First-principles data

[transition-state theory on rev-vdW-DF2//r²SCAN+rVV10] amorphous HfO2 with 6.7 OH per nm², HfCl4 adsorbed on a full inhibitor layer of pyrrole (bound by pyrrole + OH* → C4H4N* + H2O; 3.3 per nm²), 1.19 nm² cell, gas at 10 Pa (remark: not checked against measurements; one patch of a glass that a learned potential made; with estimated vibrations): log10 θ_mol,eq (fractional, non-reactive) at 250 °C = -6.5
[DFT (r2SCAN)] amorphous InGaZnO4 (a-InGaZnO4), O atom (bonded to 2 In, 1 Ga and 1 Zn; 3.11 Å from the defect) at an O vacancy holding one H (charge +1; as H on metal; the missing O was bonded to 1 In and 3 Ga; nearest metals Ga at 2.0 Å, Ga at 2.3 Å, Ga at 2.4 Å, In at 2.5 Å and Ga at 3.7 Å) (remark: not checked against measurements; a learned potential made the glass; without the cell's charged background, about 0.2 eV higher per unit of positive charge; with the core hole its sign may differ): O 1s XPS binding energy shift (initial-state approximation) referenced to the mean of all O sites in the defect-free film = 0.26 eV, initial-state ΔBE(O 1s) vs. the same atom without the defect = 0.14 eV
[rev-vdW-DF2] surface reaction CH3C(C)CH* + O* ⟶ CH2C(C)CH* + OH* on the Ru(10-15) slab (remark: not checked against measurements): reaction energy relative to isolated adsorbed species, without coadsorbate interactions = 0.65 eV
[hybrid DFT (HSE06)] α-quartz SiO2 (P3221, No. 154), point defect N_i, charge 0, spin 1/2, about C1 symmetry, nucleus: O with 2 Si at 1.60 to 1.61 Å, 2.65 Å from the atom with the most spin: ¹⁷O A-tensor eigenvalue of smallest magnitude = -4.44 MHz, principal component of A(¹⁷O) with the second-largest magnitude = -4.47 MHz, oxygen-17 hyperfine interaction tensor eigenvalue farthest from zero = -9.40 MHz, core correction A_1c to the ¹⁷O Fermi-contact hyperfine coupling = 0.96 MHz
[DFT (r2SCAN)] amorphous In-Ga-Zn oxide (In:Ga:Zn = 1:3:6), O atom (neighbours Ga at 1.90 Å (which has 3 O), Zn at 1.96 Å (3 O), Zn at 2.02 Å (4 O), In at 2.31 Å (6 O); 2.3 Å from the defect) at an O vacancy holding one H (charge 0; as H on metal; the missing O was bonded to 2 In, 1 Ga and 1 Zn; nearest metals In at 1.9 Å, Zn at 2.0 Å, Ga at 2.6 Å, In at 2.6 Å and Zn at 3.0 Å) (remark: a learned potential made the glass; this form is never the stable one in HSE06): s contribution to the local spin moment in the PAW sphere = 0.006 electrons, p-electron spin moment of the atom within its PAW sphere = 0.057 electrons
[rev-vdW-DF2//r²SCAN+rVV10] Si(100)-(2×1) surface with every surface dimer terminated by one F per atom, etch step (*Ge)SiF3 + *Ge-F → *Ge + *Ge + SiF4(g) (SiF4 leaving, with a neighbour's F; once the site has reacted with 2 F2; Ge in place of two of the site's Si neighbours), 1.18 nm² cell (remark: r2SCAN+rVV10 missed its lab check on desorption): E_rxn to the isolated products = -0.44 eV, desorption energy of the volatile product = 0.30 eV
[transition-state theory on HSE06-D3(BJ)//r²SCAN+rVV10] a-Si3N4 surface bearing 4.3 NH2 groups and 4.3 NH groups per nm², reaction N-H* + Hf(MeCp)2Me(OMe) → N-Hf(MeCp)2(OMe)* + CH4 (Hf(MeCp)2Me(OMe) = methoxo(methyl)bis(methylcyclopentadienyl)hafnium), 1.16 nm² cell, gas at 10 Pa (remark: r2SCAN+rVV10 missed its lab check on sticking probabilities; its edge-sharing tetrahedra may be unusually reactive; one patch of a glass that a learned potential made; the slab has a lower form; with estimated vibrations): log10 of the rate constant from the adsorbed state in s⁻¹ at 250 °C = 1.2
[TASK on r²SCAN geometries] 4H-SiC (space group P6₃mc) in which In replaces 2.08% of the Si atoms (1.0×10²¹ cm⁻³), periodic array of neutral dopants, site beside 4 C (hexagonal), at the undoped r2SCAN lattice, site symmetry 3m, no spin-orbit coupling (remark: the same calculation in HSE06 missed its lab check; another form is close in energy, and other methods may prefer it): c-axis optical mass m*_opt (undoped host, rigid bands, same hole concentration) = 0.942 m_0, optical (conductivity) effective mass of holes normal to the c axis (undoped host, RBA, same carrier density) = 1.07 m_0
[PBE0-D3(BJ)//ωB97X-D3(BJ)] dissociation of CrOBr2 into CrBr2 and O in the gas phase (remark: not checked against measurements): bond strength (BDE, 0 K) = 4.41 eV
[CCSD(T)//ωB97X-D3(BJ)] the gas-phase dissociative ionization e⁻ + VOCl → VO⁺ + Cl + 2 e⁻ (remark: not checked against measurements; some of this molecule's thresholds have a large triples correction): thermochemical threshold at 0 K = 11.73 eV
[rev-vdW-DF2] SiOC(CH3)(CHC(CH3)(O))/Co(0001) (remark: some starts fell apart, so it may be short-lived): shortest C-Co distance (adsorbate C, surface Co) = 2.06 Å, shortest O-Co distance (adsorbate O, surface Co) = 2.01 Å, shortest Si-Co distance (adsorbate Si, surface Co) = 2.19 Å, longest carbon-carbon bond length in the adsorbate = 1.51 Å, length of the longest C-O bond within the adsorbed species = 1.38 Å, O–Si bond distance in the adsorbate = 1.69 Å
[r²SCAN on r²SCAN+rVV10 geometries] Mo(110), with half a layer of O in threefold hollows (2×1), surface O atom (bonded to 3 Mo, and to Ti of the adsorbate; 0.2 Å above the adsorbate-free surface's top heavy atom; one of 2 alike) beside the adsorbed product of the step TiCl4 → TiCl3* + Cl*, coverage 0.89 per nm² (remark: the product may have lower forms): Bader charge on O in the ground state = -1.16 e, Bader charge on core-ionised O, counting the hole's positive charge = -0.79 e, highest minus lowest initial-state O 1s core-level shift (CLS) among like atoms = 0.07 eV
[r²SCAN+rVV10] a free-standing (100) film of 8 cation layers cut from antipolar orthorhombic (Pbca) ZrO2, indexed on a 10.1 × 5.3 × 5.1 Å cell, bare (remark: this method missed its lab check): expansion (+) or contraction (−) of the 1–2 cation layer spacing relative to bulk (numbering starts at the outermost layer, both faces averaged) = -2.1 %, expansion (+) or contraction (−) of the 2–3 cation layer spacing relative to bulk (numbering starts at the outermost layer, both faces averaged) = 0.2 %, expansion (+) or contraction (−) of the 3–4 cation layer spacing relative to bulk (numbering starts at the outermost layer, both faces averaged) = 0.0 %, expansion (+) or contraction (−) of the 4–5 cation layer spacing relative to bulk (numbering starts at the outermost layer, both faces averaged) = 0.0 %
[rev-vdW-DF2] SiHF2_ads → SiHF_ads + F_ads on silicon-terminated TiSi2(111) with the C54 structure (remark: this method missed its lab check): activation energy (E_a) relative to the adsorbed reactant state = 0.37 eV
[hybrid DFT (HSE06)] N vacancy near the Si3N4/GaN interface, polar faces of GaN, 1.2 Å into the amorphous Si3N4 from interface 1, the Ga face, (0001), of GaN against Si3N4, at a site bonded to 1 Ga + 2 Si (remark: one site in one model): total spin magnetization in charge state -1 = 0.00 μB, minimum Si–Si distance across the vacancy (q = -1) = 2.33 Å
[r²SCAN+rVV10] non-crystalline HfAl2O5, reaction Al-O + HF → Al-F + H-O of one molecule with one Al-O bond, at one 1.74 Å bond picked as typical, with the attacked Al bonded to 4 O, and the leaving O to 3 Al at angles of 111° and 133° to the bond (remark: a learned potential made the glass): calculated Γ-point band gap of the cell before the molecule is introduced = 4.47 eV